First-principles data

A top La atom (originally bonded to 9 F) carrying 1 THF on LaF3 surface with (0001) orientation (simulation cell with a 1.33 nm² cross-section parallel to the surface) was studied in r2SCAN+rVV10, where its Bader atomic charge of La equals 2.39 e, its total ligand charge by Bader partitioning equals 0.05 e, its displacement of the La atom away from the surface equals 0.08 Å, its smallest bond length linking the lanthanum atom to the surface equals 2.41 Å and its number of bonds still linking the La atom to the surface equals 9.
Within r2SCAN+rVV10, a top La atom (originally bonded to 8 Cl) carrying 1 py (py = pyridine) on LaCl3 surface with (10-10) orientation (simulation cell with a 1.96 nm² cross-section parallel to the surface) is found to have a Bader atomic charge of La of 2.15 e, a total ligand charge by Bader partitioning of 0.08 e, a displacement of the La atom away from the surface of 0.20 Å, a smallest bond length linking the lanthanum atom to the surface of 2.94 Å and a number of bonds still linking the La atom to the surface of 8.
The La_Si defect in zinc-blende silicon carbide was studied in r²SCAN, where its Bader charge on La for defect charge state q = 0 equals 1.62 e and its Bader charge on La for defect charge state q = -1 equals 1.57 e.
La on As's site in As2Se3 (C2/m) (on the 4i site with 3 Se neighbours at a mean 2.47 Å) was studied in r2SCAN+rVV10, where its Bader charge on La for defect charge state q = 0 equals 1.79 e.
Within r2SCAN+rVV10, a top La atom (originally bonded to 6 O) carrying 3 OCH3 (the surface has 3 H on its O atoms) on clean (0001) face of hexagonal-phase La2O3 (simulation cell with a 1.20 nm² cross-section parallel to the surface) is found to have a Bader atomic charge of La of 2.16 e, a total ligand charge by Bader partitioning of -2.27 e, a displacement of the La atom away from the surface of 0.21 Å, a smallest bond length linking the lanthanum atom to the surface of 2.35 Å and a number of bonds still linking the La atom to the surface of 4.
Within r²SCAN, La on Zn's site in wurtzite ZnO (P63mc) is found to have a Bader charge on La for defect charge state q = +1 of 2.05 e.
The La_Ta defect in LiNbO3-type lithium tantalate was studied in r²SCAN, where its Bader charge on La for defect charge state q = +4 equals 2.20 e, its Bader charge on La for defect charge state q = +2 equals 2.16 e and its Bader charge on La for defect charge state q = -2 equals 2.14 e.
Within r²SCAN, the La_Al defect in Al3 N4 Y1 (Cm, monoclinic) (chemically ordered alloy, 2a site, 4 N neighbors, mean bond length 1.96 Å) is found to have a Bader charge on La for defect charge state q = 0 of 1.82 e.